Computed values

TASK predicts that Ge₂Si₃ (Imma, No. 74) (ε_biax = +2% in the (010) plane) has a theoretical min. direct gap of 0.801 eV.
r²SCAN predicts that MgCdZn₂O₄ (R3m, No. 160) (ε_biax = +1% in the (112̄0) plane) has a theoretical min. direct gap of 0.738 eV.